Computed values

PBE run on BaZrSi3O9 (P-6c2), -4.5% biaxial strain in the (0001) plane finished: strain energy = 32.02 meV/atom, ⟨σ_∥⟩ (tension positive) = -7.970 GPa
PET-OMat-S (machine-learned potential) run on rocksalt HfN (Fm-3m), -1.5% isotropic strain within the (001) plane finished: strain energy = 10.06 meV/atom, ⟨σ_∥⟩ (tension positive) = -9.613 GPa
LDA run on Sn₃Si (P-4m2), -3% isotropic strain within the (100) plane finished: strain energy = 18.04 meV/atom, ⟨σ_∥⟩ (tension positive) = -3.028 GPa
PBE+D3(BJ) run on Zn10SSe8Te (Cm), -2% biaxial strain in the (001) plane finished: strain energy = 6.079 meV/atom, ⟨σ_∥⟩ (tension positive) = -2.147 GPa